1. gas-phase oxidative addition Pt(CH3)2(cod) + SiH4 → PtH(SiH3)(CH3)2(cod), cod: 1,5-cyclooctadiene: transition-state theory with Eckart tunneling on ωB97M-V//ωB97X-D3(BJ) (remark: this method missed its lab check on rates; may be far slower at low pressure) high-pressure-limit log₁₀(reaction efficiency per collision) at 100 °C -13.5, high-pressure-limit log₁₀(reaction efficiency per collision) at 200 °C -11.6, high-pressure-limit log₁₀(reaction efficiency per collision) at 300 °C -10.4, high-pressure-limit log₁₀(reaction efficiency per collision) at 400 °C -9.5
2. bare amorphous HfO2, reaction MoOCl4 → MoOCl3* + Cl*, 1.19 nm² cell, gas at 10 Pa: transition-state theory on r2SCAN+rVV10 (remark: this method missed its lab check on sticking probabilities; an upper limit; no saddle was found; one patch of a glass that a learned potential made) log10 of the reaction probability per surface collision at 250 °C 0.0
3. abstraction RhCl(PF3)2(g) + CH3(g) → Rh(PF3)2(g) + CH3Cl(g): transition-state theory with Eckart tunneling on ωB97M-V//ωB97X-D3(BJ) (remark: not checked against measurements) high-pressure-limit log₁₀(reaction efficiency per collision) at 100 °C -7.2, high-pressure-limit log₁₀(reaction efficiency per collision) at 200 °C -6.6, high-pressure-limit log₁₀(reaction efficiency per collision) at 300 °C -6.1, high-pressure-limit log₁₀(reaction efficiency per collision) at 400 °C -5.8
4. gas-phase reaction SiCl3(CH2CH2CH3) + SiH3OSiOSiH3 → SiCl(OSiH3)2(SiCl2(CH2CH2CH3)), second reactant: a molecular model of a twofold Si, which is a silylene; surface modeled: silica: transition-state theory with Eckart tunneling on ωB97M-V//ωB97X-D3(BJ) (remark: not checked against measurements) high-pressure-limit log₁₀(reaction efficiency per collision) at 100 °C -14.2, high-pressure-limit log₁₀(reaction efficiency per collision) at 200 °C -12.6, high-pressure-limit log₁₀(reaction efficiency per collision) at 300 °C -11.5, high-pressure-limit log₁₀(reaction efficiency per collision) at 400 °C -10.8
5. gas-phase reaction WF6 + SiH3NHSiH3 → W(N(SiH3)2)F5 + HF, second reactant: a molecular model of an imide bridge; surface modeled: silicon nitride: transition-state theory with Eckart tunneling on ωB97M-V//ωB97X-D3(BJ) (remark: not checked against measurements) high-pressure-limit log₁₀(reaction efficiency per collision) at 100 °C -21.5, high-pressure-limit log₁₀(reaction efficiency per collision) at 200 °C -18.2, high-pressure-limit log₁₀(reaction efficiency per collision) at 300 °C -16.1, high-pressure-limit log₁₀(reaction efficiency per collision) at 400 °C -14.5
6. gas-phase silylation reaction WF6 + Si2H6 → W(SiH3)F5 + SiH3F: transition-state theory with Eckart tunneling on ωB97M-V//ωB97X-D3(BJ) (remark: not checked against measurements) high-pressure-limit log₁₀(reaction efficiency per collision) at 100 °C -32.4, high-pressure-limit log₁₀(reaction efficiency per collision) at 200 °C -26.6, high-pressure-limit log₁₀(reaction efficiency per collision) at 300 °C -22.9, high-pressure-limit log₁₀(reaction efficiency per collision) at 400 °C -20.2
7. amorphous SiO2 with an OH density of 4.1 per nm², holding the product of O-H* + MoCl5 → O-MoCl4* + HCl, reaction MoCl4* + H2 → MoHCl3* + HCl, 1.45 nm² surface unit cell, gas-phase pressure of 10 Pa: transition-state theory on optB88-vdW//r2SCAN+rVV10 (remark: not checked against measurements; from a constrained structure, not a true saddle; one patch of a glass that a learned potential made; the precursor's own reaction is doubtful; the slab has a lower form; with estimated vibrations) log10 of the reaction probability per surface collision at 250 °C -11.2
8. the gas-phase protolysis SiHCl3 + (CH3)2NNH2 → SiCl3NHN(CH3)2 + H2: transition-state theory with Eckart tunneling on ωB97M-V//ωB97X-D3(BJ) (remark: this method missed its lab check on rates) high-pressure-limit log₁₀(reaction efficiency per collision) at 100 °C -25.9, high-pressure-limit log₁₀(reaction efficiency per collision) at 200 °C -22.0, high-pressure-limit log₁₀(reaction efficiency per collision) at 300 °C -19.3, high-pressure-limit log₁₀(reaction efficiency per collision) at 400 °C -17.3